With HSE06-D3(BJ), we obtain for the band of the antisymmetric Hf-Cl stretch of Cl bonded to Hf (mixed with the symmetric Hf-N stretch of NH2 bonded to Hf and Si; one mode per cell) at the reacting site after the step N-H* + HfCl4 → N-HfCl3* + HCl on α-cristobalite SiO2(101) with 4.9 NH2 per nm² (1.6 nm² cell) (remark: one of several forms of this termination; the product may have lower forms) an average length of the stretching bonds of 2.409 angstrom.